First-principles data

| Formula | System | Method | Remark | Result |
|---|---|---|---|---|
| gaseous Os(cod)(C7H7F) (C7H7F has SMILES Cc1ccc(F)cc1) | from the crystal with space group P21/c, 4 formula units per primitive cell, hypothetical packing copied from the Ru analogue, an ordered model of a disordered crystal | rev-vdW-DF2 | - | dipole moment 2.91 D; lowest vibrational frequency in the harmonic approximation 41 cm⁻¹; mean distance between bonded osmium and carbon atoms 2.212 angstrom |
| gaseous Ru(C2H5)(NH2)(CO)2 | - | ωB97X-D3(BJ) | - | dipole moment 3.12 D |
| gaseous Ru(acac)2Cl | acac: acetylacetonate | ωB97X-D3(BJ) | - | dipole moment 2.45 D |
| gaseous PtH(CH3)2Br(CO) | - | ωB97X-D3(BJ) | a species has a lower, rearranged form | dipole moment 4.58 D |
| gaseous Ti(CH3)2CpCl | - | ωB97X-D3(BJ) | - | dipole moment 2.97 D |
| gaseous SiH2IN(C(CH3)(NCH3))(CH3) | - | ωB97X-D3(BJ) | - | dipole moment 7.63 D |
| gaseous Re(SiClF2)Cl4 | - | ωB97X-D3(BJ) | - | dipole moment 1.34 D |
| gaseous YCp3 | - | ωB97X-D3(BJ) | - | dipole moment 0.02 D |
| gaseous RhCp(vtms)(CO) | name: carbonyl(cyclopentadienyl)(vinyltrimethylsilane)rhodium | ωB97M-V without VV10//ωB97X-D3(BJ) | - | dipole moment 1.53 D |
| gaseous Ta(CH3CH(CH3)O)I4 | - | ωB97X-D3(BJ) | - | dipole moment 4.64 D |
| gaseous W(CH3C(O)O)Cl4 | - | ωB97X-D3(BJ) | - | dipole moment 3.50 D |
| gaseous GeCl(NH2)3 | - | ωB97X-D3(BJ) | - | dipole moment 0.41 D |